Computed values

formula & space group & system & functional & result \\
\hline
ordered In$_{0.75}$Al$_{0.25}$As & P$\bar{4}$m2 & substitutional gallium impurity at the indium site (site 1 of 2), site fraction 1/12 & HISS & calculated widest band gap in the vicinity of the Fermi level 1.389 eV; calculated ε(lowest unoccupied) − ε(highest occupied) 1.389 eV \\
As2 Nb1 Rh1 & Pnma & - & DFT (PBEsol) & min. optical phonon freq. at Γ (imag. as negative) 70.01 cm⁻¹ \\